First-principles data

1. AgAl5 [No. 156], Cd dopant on an Al site (site 6 of 10), 1/40 substitution: SCAN+rVV10 density of states within about 0.4 eV of the Fermi energy 0.353 states/eV per atom
2. AlAs4Ga5P2 [No. 156], neutral Ga vacancy (site 2 of 5), 36-atom simulation cell, with respect to the elemental phases: PET-OMat-S (machine-learned potential) formation energy 3.71 eV
3. Ca3O6U [No. 148], neutral U vacancy (site 1 of 2), simulation box of 40 atoms: CAM-B3LYP (remark: doubtful) computed max. energy gap near E_F 6.092 eV
4. (110)-oriented FeGa2Y8 surface [No. 12], 4.8 Å thick: r2SCAN+rVV10 density of states within about 0.2 eV of the Fermi energy 0.981 states/eV per atom
5. (010)-oriented Fe5Ni surface [No. 12], 7.3 Å thick: HSE (remark: not the ground state; doubtful) density of states within about 0.2 eV of the Fermi energy 0.388 states/eV per atom
6. C2Ce, slab cut parallel to the (110) plane, approx. thickness 10 Å, Ca instead of the outermost Ce: GGA-PBEsol mean nearest-neighbour distance 1.686 Å, thickness between the outermost atoms 8.075 Å, nearest-neighbor distance between a substituted site and the rest of the film 2.496 Å
7. wolframite-type O4WZn, vanadium dopant on a Zn site, 1/4 substitution: N12 computed max. energy gap near E_F 2.645 eV, computed HOMO-LUMO energy gap ΔE_HL 0.149 eV
8. Sn9SrY2 [No. 123], neutral Sn vacancy (site 3 of 4), simulation box of 24 atoms: rSCAN density of states within about 0.4 eV of the Fermi energy 0.477 states/eV per atom
9. wolframite-type O4ScTa, Mo dopant on a Ta site, 1/4 substitution: SCAN net magnetic moment of the simulation cell (spin only) 1 μ_B, maximum local spin moment 0.810 μ_B
10. (11-20)-oriented Fe5Si surface [No. 164], 7.9 Å thick: r²SCAN (remark: doubtful: it includes the strain energy of another functional's geometry) surface energy 2.26 J m-2
11. CrIr [P4/mmm], (110) surface, 9.3 Å film: TASK (remark: doubtful: the run may have ended in a false, metastable or unconverged electronic or spin state) work function φ 4.41 eV
12. B4H16LiY [No. 111], neutral H vacancy (site 2 of 3), simulation box of 44 atoms: rev-vdW-DF2 net magnetic moment of the simulation cell (spin only) 0.999 μ_B, maximum local spin moment 0.288 μ_B